HSE06 predicts that N-decorated O vacancy near the interface of amorphous Al2O3 on amorphous InGaZnO4 (1.5 Å deep in a-InGaZnO4, measured from interface 1) (remark: one site in one model; a nearby site is lower; a lower state of another sort isn't counted; a lower structure may be missing; the passivant doesn't stay bonded at the defect; includes a wider rearrangement of the stack; its depth differs with its charge; not checked against measurements) has a binding energy of N relative to a free N atom (positive if bound), Fermi level at the VBM of amorphous InGaZnO4 of 8.20 eV and an E_bind of N (isolated-atom reference, positive = stable against loss of the atom), EF at mid-gap of amorphous InGaZnO4 of 4.26 eV.

HSE06 gives an O vacancy with added N near the interface of monoclinic HfO2(001) on amorphous SiO2 (defect depth 5.9 Å from interface 1, host m-HfO2) (remark: one site in one model; a nearby site is lower; a lower state of another sort isn't counted; not checked against measurements) a binding energy (positive if bound) relative to a free N atom (Fermi level at the VBM of monoclinic HfO2) of 4.63 eV.

HSE06 gives a regular Si-Si bond with added N near the interface of SiO2 on Si0.5Ge0.5(001) strained to Si (1.6 Å into the Si0.5Ge0.5 from interface 1) (remark: one site in one model; the defect moves or rebonds away from this site; not checked against measurements) an Eb(N) at constant q = +1 (vs. free N atom, Eb > 0 means bound) of 7.97 eV, an E_bind(N) (relative to the isolated atom, εF at the VBM of Si0.5Ge0.5, positive if exothermic) of 6.59 eV and a N removal energy referenced to the free atom at EF = (Ec + Ev)/2 of Si0.5Ge0.5 (positive if bound) of 6.22 eV.

r2SCAN predicts that N-decorated O vacancy near the interface of amorphous La2O3 on amorphous SiO2 (1.8 Å deep in a-La2O3, measured from interface 1) (remark: one site in one model; a lower electronic state wasn't relaxed; not checked against measurements) has an Eb(N) at constant q = 0 (vs. free N atom, Eb > 0 means bound) of 5.99 eV and a binding energy of N relative to a free N atom (positive if bound), Fermi level at the CBM of amorphous La2O3 of 8.39 eV.